[rev-vdW-DF2] tetragonal SrAl2Te4 in I422, at the lattice parameters of BaAl2Te4: bulk modulus = 20 GPa
[MACE-MPA-0 (machine-learned potential)] cubic MgLu2Ga in Fm-3m: bulk modulus = 56 GPa
[PET-MAD-S 1.6 (machine-learned potential)] SrCdF4 in P4/mmm: bulk modulus = 90 GPa
[GGA-PBEsol] trigonal YIn5N6 in P-3m1: bulk modulus = 175 GPa
[PET-OMat-S (machine-learned potential)] WMoN2 in Pmm2: bulk modulus = 353 GPa
[PET-OMat-S+D3(BJ) (machine-learned potential)] hexagonal TiSiC2 in P63mc: bulk modulus = 182 GPa
[MACE-MPA-0 (machine-learned potential)] trigonal HgZn2O3 in P3m1: bulk modulus = 105 GPa
[MACE-MPA-0 (machine-learned potential)] tetragonal BaGeO2S in P4/mmm: bulk modulus = 97 GPa
[GGA-PBE] rhombohedral In2PSb in R3m: bulk modulus = 45 GPa
[PET-OMat-S (machine-learned potential)] Mg4MnN4 in P-43m: bulk modulus = 114 GPa
[MACE-MPA-0 (machine-learned potential)] tetragonal HfZr3Si4O4 in I4mm: bulk modulus = 187 GPa
[DFT-LDA] hexagonal BaAgAs in P63/mmc: bulk modulus = 58 GPa